Simulation summary

Zr5ScNbRh5 [#1], close dopant pair
functional: r²SCAN
minimum Sc–Sc separation: 3.240 Å

Ta15Sc2Nb13C15 [#8], close dopant pair
functional: r²SCAN
minimum Sc–Sc separation: 3.151 Å

Mg11ScB4N12 [#8], close dopant pair
functional: r²SCAN
minimum Sc–Sc separation: 3.057 Å